| Formula | Symmetry | Method | Highest plasma frequency [eV] |
|---|---|---|---|
| LaMnO3 (lanthanum manganese oxide) | C2/c | r²SCAN+U | 1.57 |